Calculated properties

Sc3InGa2Al4N10 in C2 | MS0 (remark: doubtful: it includes the strain energy of another functional's geometry) | ΔH_mix relative to In₂GaAl₂N₅ (I-4m2) and Sc₂GaAl₂N₅ (I-4m2) -6.751 meV atom⁻¹
Co₃Cu in R-3m, (11-20) face, t_film = 7.4 Å | DFT-PBEsol | magnetic moment 1.2 μB per atom
LaAuPb in Cmc2₁, Ce_{La}, 1 in every 8 substituted | DFT-PBEsol | net spin magnetic moment per cell 1 μ_B | largest single-site spin moment (m_max) 0.892 μ_B
LaPt₂Ge in Cmcm, (001) face, t_film = 12.5 Å | DFT-PBEsol | surface energy σ 1.2 J/m²
SrCa₃SiGe in Pm | PET-OMat-S+D3(BJ) (machine-learned potential) | enthalpy of formation -0.6 eV/atom
Cs₄CaF₅ in I4/m, Vac_{Cs}⁰, supercell of 30 atoms | DFT-PBEsol | N(E) within ~0.4 eV of EF 0.153 states/eV per atom
Ca₃MgLa₂Pt₄ in C222 | DFT-HSE06 (remark: doubtful: it includes the strain energy of another functional's geometry) | enthalpy of formation -0.8 eV/atom
Mg₂CdHf₃N₆ in P31m | DFT-HSE06 | orientationally averaged effective hole mass (harmonic average) 0.506 m_e | ΔH_mix relative to MgHfN₂ (P3m1) and CdHfN₂ (P3m1) -1.685 meV atom⁻¹
Ba₃W₂O₉ in R-3c, Gd_{Ba}, 1 in every 6 substituted | BEEF-vdW | net spin magnetic moment per cell 6 μ_B | largest single-site spin moment (m_max) 6.554 μ_B
Ga₂BN₂P in Imm2, (100) face, t_film = 4.8 Å | HISS | calculated direct band gap 2.149 eV
CsScS2 in R3m, (11-20) surface, 5.7 Å film | DFT-HSE06 | calculated Eg 2.7 eV
SnNi₂Se₂S in C2/m | DFT-r2SCAN | enthalpy of formation -0.3 eV/atom
NbW₅Mo₄ in P4/mmm | DFT-PBEsol (remark: doubtful) | N(E) within ~0.2 eV of EF 0.586 states/eV per atom
Ca₂NbNi₃As₄ in C222 | DFT-HSE06 | N(E) within ~0.4 eV of EF 0.351 states/eV per atom
Ni3Ti-type ZrPt₃, (0001) face, t_film = 6.9 Å | r²SCAN+D3(BJ)+SOC | WF 5.0 eV
Y4GeBi2Te in P2/m, Sb substituting for Te, 1 in 4 | DFT-HSE06 | substitution energy E_sub 0.9 eV
As₂O₃ in P2₁, atomically thin sheet, 2-layer stack | HSE12 | calculated Eg 5.3 eV [measured: bulk As2O3 (phase not stated): band gap 4.0 eV (approximate value)]
NiAuSnSb, (11-20)-oriented slab, thickness t ≈ 10 Å (ordered-cell indices), In substitution at the outermost Sn sites | DFT-r2SCAN | N(E) within ~0.2 eV of EF 0.541 states/eV per atom
LiSrBi in Pnma, (100) face, t_film = 16.2 Å | MVS (remark: doubtful: the cells may differ in a second way, such as a distortion that only some of them made, so their differences needn't come from the stated change) | calculated direct band gap 1.442 eV
PtGaGe in F-43m, Au_{Pt}, 1 in every 8 substituted | BEEF-vdW (remark: doubtful) | substitution energy E_sub 1.1 eV
RbCaCl3 in P4/mbm, (100) surface, 11.1 Å film | WC | electron affinity 1.6 eV
KP in P2₁2₁2₁, (100) face, t_film = 15.0 Å | PBEsol+D3(BJ) | E_vac − E_VBM 2.5 eV
IrNi₃ in P4/mmm | PET-OMat-S (machine-learned potential) | atomic volume 12 Å3/atom
La₃Au₄Sn₂ in C2/m, (010) face, t_film = 7.0 Å | HSE03 (remark: doubtful: it includes the strain energy of another functional's geometry) | surface energy σ 1.1 J/m²
Ni4InSb in Cmcm, (110) surface, 10.9 Å film | DFT-PBEsol | calculated Eg 0.0 eV
FeRhNi₂ in I4/mmm | DFT (LDA) | magnetic moment 1.2 μB per atom
NbV2 in P63/mmc, Hf substituting for V (6-fold site), 1 in 24 | DFT-HSE06 | N(E) within ~0.4 eV of EF 0.772 states/eV per atom
Ge₃N₄ in I4₁/amd, Cu_{Ge} (4-fold site), 1 in every 12 substituted | DFT-HSE06 (remark: doubtful: it includes the strain energy of another functional's geometry) | substitution energy E_sub 5.9 eV
Pd₇CuAu in Cm | DFT-r2SCAN | bulk modulus 178 GPa
VNi₃Se₄ in P-43m, Pt_{Ni}, 1 in every 12 substituted | DFT-PBEsol | substitution energy E_sub 0.4 eV
Cs₂AuBr₇ in I4/mmm, Auᵢ⁰, pure-element reservoirs, 30-atom supercell | DFT-PBEsol (remark: doubtful: the cell, or its vacuum, may be too small for this result) | defect formation energy 1.2 eV
BaScAuTe₃ in Cmcm, (110) face, t_film = 8.3 Å | HSEsol | electron affinity 3.1 eV